DFT results

formula & case & functional & remark & result \\
\hline
amorphous SiO2 with 4.1 OH per nm² & reaction O-[C5H13O2Si]* + MoO2Cl2 → O-MoOCl2(O[C5H13O2Si])* at a full inhibitor layer of trimethoxy(propyl)silane (bound by Si(nPr)(OMe)3 + H* → SiC5H13O2* + CH4O; 2.8 per nm²), less one molecule per cell,, 1.45 nm² cell, gas at 10 Pa & transition-state theory on rev-vdW-DF2//r²SCAN+rVV10 & not checked against measurements; from a constrained structure, not a true saddle; one patch of a glass that a learned potential made; the product can fall back, so it assumes a further step that takes 1 s; the slab has a lower form; the true top may be higher; with estimated vibrations & log10 of the net rate per site in s⁻¹ at 250 °C, for this reaction in the absence of competing ones -13.4; log10 of the net rate per site in s⁻¹ at 400 °C, for this reaction in the absence of competing ones -13.4; log10 of the net rate per site in s⁻¹ at 550 °C, for this reaction in the absence of competing ones -13.5 \\
bare Ru(0001) & reaction HfCl4 → HfCl3* + Cl* at a full inhibitor layer of acetic acid (bound by AcOH → C2H3O2* + ½ H2; 7.6 per nm²), 1.57 nm² cell, gas at 10 Pa & transition-state theory on optB88-vdW//r²SCAN+rVV10 & not checked against measurements; the inhibitors move aside, over an unknown barrier; the product can fall back, so it assumes a further step that takes 1 s; with estimated vibrations & log10 of the net rate per site in s⁻¹ at 150 °C, for this reaction in the absence of competing ones -25.5; log10 of the net rate per site in s⁻¹ at 250 °C, for this reaction in the absence of competing ones -23.1; log10 of the net rate per site in s⁻¹ at 350 °C, for this reaction in the absence of competing ones -21.5 \\
amorphous Si3N4 with 4.3×10¹⁴ cm⁻² NH2 and 4.3×10¹⁴ cm⁻² NH & reaction [C2H3O2]* + TiCl4 → Cl* + [C2H3O2]TiCl3 at a full inhibitor layer of acetic acid (bound by AcOH + NH2* → C2H3O2* + NH3; 4.3 per nm²), in-plane cell area 1.16 nm², pressure of the gas 10 Pa & transition-state theory on HSE06-D3(BJ)//r²SCAN+rVV10 & not checked against measurements; its edge-sharing tetrahedra may be unusually reactive; one patch of a glass that a learned potential made; the slab has a lower form; with estimated vibrations & log10 of the net rate per site in s⁻¹ at 150 °C, for this reaction in the absence of competing ones -8.2; log10 of the net rate per site in s⁻¹ at 250 °C, for this reaction in the absence of competing ones -6.2; log10 of the net rate per site in s⁻¹ at 350 °C, for this reaction in the absence of competing ones -5.2 \\
a-HfO2 slab with 6.7 surface OH per nm² & reaction [CHO2]* + HfCp(NMe2)3 → NMe2* + [CHO2]Hf(C5H5)(NMe2)2* (HfCp(NMe2)3 = (cyclopentadienyl)tris(dimethylamido)hafnium) at a full inhibitor layer of HCOOH (bound by HCOOH + OH* → CHO2* + H2O; 6.7 per nm²), less one molecule per cell,, in-plane cell area 1.19 nm², pressure of the gas 10 Pa & transition-state theory on HSE06-D3(BJ)//r²SCAN+rVV10 & not checked against measurements; from a constrained structure, not a true saddle; one patch of a glass that a learned potential made; the product can fall back, so it assumes a further step that takes 1 s; the top may be a constrained point on the way into the layer; with estimated vibrations & log10 of the net rate per site in s⁻¹ at 150 °C, for this reaction in the absence of competing ones -5.3; log10 of the net rate per site in s⁻¹ at 250 °C, for this reaction in the absence of competing ones -8.2; log10 of the net rate per site in s⁻¹ at 350 °C, for this reaction in the absence of competing ones -10.1 \\
a-TiO2 slab with 4.1 surface OH per nm² & reaction C3H9OSi* + H2 → C3H10OSi + H* at a full inhibitor layer of (dimethylamino)trimethylsilane (bound by SiMe3(NMe2) + H* → SiC3H9* + C2H7N; 3.4 per nm²), in-plane cell area 1.46 nm², pressure of the gas 10 Pa & transition-state theory on ωB97M-V//r²SCAN+rVV10 & r2SCAN+rVV10 missed its lab check on layers' densities and losses; one patch of a glass that a learned potential made & log10 of the net rate per site in s⁻¹ at 150 °C, for this reaction in the absence of competing ones -18.1; log10 of the net rate per site in s⁻¹ at 250 °C, for this reaction in the absence of competing ones -14.2; log10 of the net rate per site in s⁻¹ at 350 °C, for this reaction in the absence of competing ones -11.5; log10 of the net rate per site in s⁻¹ at 450 °C, for this reaction in the absence of competing ones -9.5 \\
a-Al2O3 slab with 7.2 surface OH per nm² & reaction O-H* + MoCl5 → O-MoCl4* + HCl at a full inhibitor layer of benzotriazole (bound by benzotriazole + OH* → C6H4N3* + H2O; 3.6 per nm²), less one molecule per cell,, in-plane cell area 1.11 nm², pressure of the gas 10 Pa & transition-state theory on optB88-vdW//r²SCAN+rVV10 & not checked against measurements; from a constrained structure, not a true saddle; one patch of a glass that a learned potential made; the slab has a lower form; the true top may be higher; with estimated vibrations & log10 of the net rate per site in s⁻¹ at 250 °C, for this reaction in the absence of competing ones 1.6; log10 of the net rate per site in s⁻¹ at 400 °C, for this reaction in the absence of competing ones 1.2; log10 of the net rate per site in s⁻¹ at 550 °C, for this reaction in the absence of competing ones 0.6 \\
clean (110) surface of molybdenum & reaction Mo(NtBu)2(NMe2)2 → Mo(NtBu)(NMe2)2* + NtBu* (Mo(NtBu)2(NMe2)2 = bis(tert-butylimido)bis(dimethylamido)molybdenum) at a full inhibitor layer of bis(dimethylamino)dimethylsilane (bound by SiMe2(NMe2)2 → SiC6H17N2* + ½ H2; 2.0 per nm²), in-plane cell area 1.54 nm², pressure of the gas 10 Pa & transition-state theory on rev-vdW-DF2//r²SCAN+rVV10 & not checked against measurements; from a constrained structure, not a true saddle; its electronic state is in doubt; the final products' energy is unknown; with estimated vibrations & log10 of the net rate per site in s⁻¹ at 150 °C, for this reaction in the absence of competing ones -74.6; log10 of the net rate per site in s⁻¹ at 250 °C, for this reaction in the absence of competing ones -61.5; log10 of the net rate per site in s⁻¹ at 350 °C, for this reaction in the absence of competing ones -52.7 \\
clean (110) surface of tungsten & reaction HfCp(NMe2)3 → C11H22HfN3* + H* (by C-H scission; HfCp(NMe2)3 = (cyclopentadienyl)tris(dimethylamido)hafnium) at a full inhibitor layer of butanoic acid (bound by nPrCOOH → C4H7O* + O* + ½ H2; 4.0 per nm²), less one molecule per cell,, in-plane cell area 1.48 nm², pressure of the gas 10 Pa & transition-state theory on r²SCAN+rVV10 & not checked against measurements; assumes that the H is carried off; with estimated vibrations & log10 of the net rate per site in s⁻¹ at 150 °C, for this reaction in the absence of competing ones 1.0; log10 of the net rate per site in s⁻¹ at 250 °C, for this reaction in the absence of competing ones 1.3; log10 of the net rate per site in s⁻¹ at 350 °C, for this reaction in the absence of competing ones 0.0 \\
bare TiN(100) & reaction MoOF4 → MoOF3* + F* at a full inhibitor layer of butanethiol (bound by BuSH → C4H9S* + ½ H2; 5.6 per nm²), less one molecule per cell,, 1.78 nm² cell, gas at 10 Pa & transition-state theory on r²SCAN+rVV10 & not checked against measurements; from a constrained structure, not a true saddle; the adsorbed precursor is ionized, so this holds only at about one per cell; the inhibitors move aside, over an unknown barrier; the product can fall back, so it assumes a further step that takes 1 s; the reference layer relaxed to a lower form; the top may be a constrained point on the way into the layer; with estimated vibrations & log10 of the net rate per site in s⁻¹ at 250 °C, for this reaction in the absence of competing ones 4.2; log10 of the net rate per site in s⁻¹ at 400 °C, for this reaction in the absence of competing ones 2.8; log10 of the net rate per site in s⁻¹ at 550 °C, for this reaction in the absence of competing ones -0.3 \\
monoclinic ZrO2(-111), hydroxylated (4.5 bridging OH per nm²) & reaction O-H* + Ru(tmm)(CO)3 → O-Ru(CO)3(tmm·H)* (Ru(tmm)(CO)3 = tricarbonyl(trimethylenemethane)ruthenium) at a full inhibitor layer of aniline (bound by aniline + OH* → C6H6N* + H2O; 2.3 per nm²), in-plane cell area 1.33 nm², pressure of the gas 10 Pa & transition-state theory on ωB97M-V//r²SCAN+rVV10 & not checked against measurements; from a constrained structure, not a true saddle; the product can fall back, so it assumes a further step that takes 1 s; the true top may be higher; with estimated vibrations & log10 of the net rate per site in s⁻¹ at 150 °C, for this reaction in the absence of competing ones -15.0; log10 of the net rate per site in s⁻¹ at 250 °C, for this reaction in the absence of competing ones -14.7; log10 of the net rate per site in s⁻¹ at 350 °C, for this reaction in the absence of competing ones -14.5 \\
Cu2O(100) with a bridging OH density of 5.6 nm⁻², as a model of the native oxide on Cu & reaction [C6H6N]* + MoCl5 → Cl* + [C6H6N]MoCl4 at a full inhibitor layer of aniline (bound by aniline + OH* → C6H6N* + H2O; 4.2 per nm²), in-plane cell area 1.43 nm², pressure of the gas 10 Pa & transition-state theory on HSE06-D3(BJ)//r²SCAN+rVV10 & not checked against measurements; a surface atom is drawn up, over an unknown barrier; from a constrained structure, not a true saddle; in the adsorbed product the ligand only bridges to the surface; its electronic state is in doubt; other bonds change too; the adsorbed precursor is ionized, so this holds only at about one per cell; with estimated vibrations & log10 of the net rate per site in s⁻¹ at 250 °C, for this reaction in the absence of competing ones -14.2; log10 of the net rate per site in s⁻¹ at 400 °C, for this reaction in the absence of competing ones -11.0; log10 of the net rate per site in s⁻¹ at 550 °C, for this reaction in the absence of competing ones -9.0 \\
clean (111) surface of copper & reaction [C4H9O3P]H* + HfCp(NMe2)3 → [C4H9O3P]Hf(C5H5)(NMe2)2* + HNMe2 (HfCp(NMe2)3 = (cyclopentadienyl)tris(dimethylamido)hafnium) at a full inhibitor layer of butylphosphonic acid (bound by BuPO3H2 → PC4H10O3* + ½ H2; 5.4 per nm²), less one molecule per cell,, in-plane cell area 1.48 nm², pressure of the gas 10 Pa & transition-state theory on rev-vdW-DF2//r²SCAN+rVV10 & not checked against measurements; from a constrained structure, not a true saddle; the reference layer relaxed to a lower form; the separated products may be too high; with estimated vibrations & log10 of the net rate per site in s⁻¹ at 150 °C, for this reaction in the absence of competing ones -21.8; log10 of the net rate per site in s⁻¹ at 250 °C, for this reaction in the absence of competing ones -18.1; log10 of the net rate per site in s⁻¹ at 350 °C, for this reaction in the absence of competing ones -15.6 \\